Simulation summary

| crystal | space group | case | theory | remark | isotropic hyperfine parameter A$_{iso}$ of ¹⁴N [MHz] | ¹⁴N anisotropic hyperfine constant b (A∥ = a + 2b) [MHz] | quadrupolar coupling constant C$_Q$ for nitrogen-14 [MHz] | spin density integrated over the atom's Voronoi cell [electrons] |
|---|---|---|---|---|---|---|---|---|
| wurtzite AlN | P63mc | Li on Al's site next to Ti on Al's site, charge +1, spin 1, about C1 symmetry, nucleus: N with 3 Al at 1.89 to 1.92 Å and 1 Li at 2.16 Å, with the most spin | DD-PBE0 on HSE06 geometries | the ground state is unsure | 9.59 | 17.4 | 5.62 | 0.749 |